With DFT (PBE), we obtain for Ti2NbVO8 (space group Pmmm, orthorhombic) a magnetic moment of 0.1 μB/atom.
Calculations on ordered Ta0.5Nb0.5C (space group R-3m, rhombohedral) with DFT (PBE) yield a formation energy of -0.6 eV/atom.
With DFT (PBEsol), we obtain for Al3As2Sb (space group Imm2, orthorhombic) (+0.8% uniaxial strain along [100]) an energy relative to the unstrained cell of 0.445 meV/atom and a uniaxial stress, positive in tension of 0.738 GPa.
Calculations on Pb2CGe (space group P3m1) with MACE-MPA-0 (machine-learned potential) yield a bulk modulus of 49 GPa.